| Compound | Space group | Functional | Elastic tensor component C44 [GPa] | ν_H | Longitudinal wave velocity of the polycrystalline aggregate [km s⁻¹] | Transverse elastic wave velocity in the polycrystal [km s⁻¹] | Debye temperature from elastic constants [K] |
|---|---|---|---|---|---|---|---|
| Hf6GaBi2 | No. 189 | PET-OMAD-S (machine-learned potential) | 65.03 | 0.319 | 3.549 | 1.831 | 219.7 |
| Pt6Ga8Si | R-3 | PET-MAD-S 1.6 (machine-learned potential) | 50.02 | 0.363 | 4.087 | 1.895 | 250.9 |
| Ba5Zn4Ga | No. 123 | MACE-MPA-0 (machine-learned potential) | 18.98 | 0.228 | 3.204 | 1.901 | 192.4 |
| Ta4Nb3 | No. 166 | PET-OMAD-S (machine-learned potential) | 20.65 | 0.440 | 3.736 | 1.222 | 159.1 |